| Crystal | Method | Remark | Result |
|---|---|---|---|
| freestanding monolayer h-BN with Ga substituted at the N site | DFT-HSE06 | depends on the cell's size; a lower bound, as the guest's own compounds aren't counted; not checked against measurements | formation energy of the neutral defect (B-rich, Ga from solid Ga) 6.09 eV; formation energy of the neutral defect (N-rich, Ga from solid Ga) 8.76 eV |
| substitutional CO on the Se site in a freestanding 2H-WSe2 monolayer | rev-vdW-DF2 | a lower bound, as the guest's own compounds aren't counted; not checked against measurements | charge-neutral formation energy, W-rich limit, C from graphite, O from the O2 molecule -0.07 eV; charge-neutral formation energy, Se-rich limit, C from graphite, O from the O2 molecule 0.67 eV |